Calculated properties

Fe4NaSb12 skutterudite, biaxially strained by +4.5% in the (001) plane / DFT (PBE) / crystallographic density Dx: 6.781 g/cm³ / nearest-neighbor distance averaged over all atoms: 2.649 angstrom / min. Sb–1NN distance: 2.549 angstrom / first-shell Sb bond distance (max.): 2.661 angstrom / ε⊥ (normal to the (001) plane): -1.790 %
CoFe2Pt in P4/mmm / DFT (PBEsol) (remark: not the ground state) / crystallographic density Dx: 12.66 g/cm³ / nearest-neighbor distance averaged over all atoms: 2.556 angstrom / a-axis length: 3.672 angstrom / c lattice constant: 3.558 angstrom / average Co-site bond length (12 nearest neighbors): 2.570 angstrom